DFT results

| Crystal | Space group | Case | Method | Remark | Result |
|---|---|---|---|---|---|
| Ni4 Pb4 Y3 | Immm | in the unit cell of Y3Ni4Ge4 | DFT-HSE06 | - | density of states within about 0.4 eV of the Fermi level 0.355 states/eV per atom |
| La2 Ni2 O5 | Pbam | - | MACE-MPA-0 (machine-learned potential) | without LO-TO splitting | highest zone-center phonon frequency 498 cm-1 |
| Mg1 Mn4 Se2 Te3 | I-4m2 | spin-restricted | DFT-r2SCAN | - | volume 22.9 Å³/atom |
| Ca1 Ge1 O4 Sr1 | Cmcm | - | DFT-PBEsol | - | formation energy -2.57 eV/atom |
| Ru2 Y1 Zn3 | P6/mmm | - | DFT (LDA) | - | density of states within about 0.2 eV of the Fermi level 0.738 states/eV per atom |
| O7 Si2 V1 Zr1 | C2 | spin-restricted | DFT (LDA) | doubtful: it includes the strain energy of another functional's geometry | energy relative to the ferromagnetic start 590.3 meV per V atom |
| C14H24Pb2 | C2/m | - | DFT (LDA) | doubtful | hole mass (harmonic mean over directions) 3.512 m_e |
| Au5Bi | P2/m | - | WC | - | lowest optical phonon at the zone centre (negative if imaginary) 55.15 cm⁻¹ |